Simulation summary

According to r2SCAN, an isolated sheet of GeBiGaSe4 has an E_vac − E_VBM of 5.5 eV.
When CdSe (phase not stated) is measured, the ionisation energy is 6.62 eV (single crystal, (110) face, 1x1 surface). At the LAK level, cubic CdSe(110) surface (space group F-43m, #216) (13.2 Å film) shows an E_vac − E_VBM of 6.1 eV.
At the HSE06@PBE level, LaAlH6(11-20) surface (space group R-3m, #166) (6.4 Å film) shows an E_vac − E_VBM of 5.9 eV.
According to HSE06@PBE, LiC(010) surface (space group Immm, #71) (21.7 Å film) has an E_vac − E_VBM of 7.2 eV.
At the PBE+D3 level, 2H-SiC(11-20) surface (space group P6_3mc, #186) (9.2 Å film, hydrogen-capped) shows an E_vac − E_VBM of 5.1 eV.
At the PBE+D3(BJ) level, the (11-20) surface of GaAlP2 (space group P3m1) (7.8 Å film) shows an E_vac − E_VBM of 5.7 eV.
At the PBE+D3(BJ) level, the (100) surface of In2GaP3 (space group I-4m2) (8.2 Å film) shows an E_vac − E_VBM of 5.2 eV.
According to PBEsol+D3, ordered GaP0.4As0.6(100) surface (space group Imm2, #44) (5.9 Å film) has an E_vac − E_VBM of 5.2 eV.
At the LDA level, an isolated sheet of Sb2SeTe2 (remark: doubtful) shows an E_vac − E_VBM of 5.6 eV.
According to PBE+D3, ordered Ge0.5Si0.5O2(110) surface (space group C222_1, #20) (14.9 Å film) has an E_vac − E_VBM of 8.2 eV.
At the LDA level, SiGe2N4(010) surface (space group P2_1/m, #11) (4.5 Å film) shows an E_vac − E_VBM of 6.3 eV.
Experiment gives GaN (P63mc) an ionisation energy of 7.5 eV (p-type; sum of electron affinity and band gap). According to PBEsol+D3, the (110) surface of zinc-blende GaN (space group F-43m) (9.5 Å film) has an E_vac − E_VBM of 5.7 eV.
According to BLYP, MgZn4SSe4(11-20) surface (space group R3m, #160) (4.0 Å film) has an E_vac − E_VBM of 5.6 eV.
According to LAK, an isolated sheet of 1T-SnSe2 (space group P-3m1, #164) (4 layers) has an E_vac − E_VBM of 6.2 eV.
According to PBE, wurtzite MgTe(10-10) surface (11.9 Å film) has an E_vac − E_VBM of 5.8 eV.
According to PBEsol, Li4AgCl5(100) surface (space group I4/mmm, #139) (5.6 Å film) has an E_vac − E_VBM of 5.0 eV.
According to HSE03, the (11-20) surface of Sc2CS (space group P3m1) (5.7 Å film) has an E_vac − E_VBM of 3.7 eV.
At the AM05 level, the (100) surface of Cd2SeS (space group Pmn21) (4.3 Å film) shows an E_vac − E_VBM of 5.8 eV.
According to LDA, CaCd2C3N6(010) surface (space group C2/m, #12) (5.3 Å film) has an E_vac − E_VBM of 5.5 eV.
According to PBE, ordered Cd0.5Hg0.5S(100) surface (space group Pmn2_1, #31) (8.5 Å film) has an E_vac − E_VBM of 5.9 eV.
At the rev-vdW-DF2 level, an isolated sheet of MgSn3O4 (space group I4mm, #107) (2 layers) (remark: doubtful) shows an E_vac − E_VBM of 5.3 eV.
According to HSE06, an isolated sheet of BiSb3Te6 (space group Cm, #8) (1 layer) has an E_vac − E_VBM of 5.2 eV.
According to PBE, the (11-20) surface of CuPt-ordered InGaAs2 (space group R3m) (4.2 Å film) has an E_vac − E_VBM of 5.2 eV.
According to PBEsol, the (100) surface of Rb2SnO2 (space group P212121) (11.8 Å film) has an E_vac − E_VBM of 3.0 eV.